Calculated properties

formula & space group & theory & remark & result \\
\hline
V$_4$Zn$_5$ & I4/mmm, No. 139 & DFT-r2SCAN & With all its spins parallel, the crystal lies 4.6 meV per spin above this order in r2SCAN, which is far less than in the model. So its spins don't follow the model, and none of these values can be relied on & average spin moment per V atom including induced moments 0.90 μB \\
Fe$_2$P$_5$O$_{16}$ & P2/c, No. 13 & r²SCAN+U & - & distance between the nearest phosphorus and oxygen atoms 1.49 angstrom; distance between the nearest iron and oxygen atoms 1.95 angstrom \\